(110) TiSi2O6 surface [C2/c], O-terminated, with TiO beneath by r2SCAN => perpendicular relaxation of the outermost oxygen atoms away from the slab's central plane 0.11 Å
CaLaAgTe3 [P2_1/m], Mg on the La site (Mg_La) by r2SCAN+rVV10 with HSE06 band edges => (0/-1) thermodynamic transition level above the valence band edge 0.03 eV, (0/-1) thermodynamic transition level below the conduction band edge 1.22 eV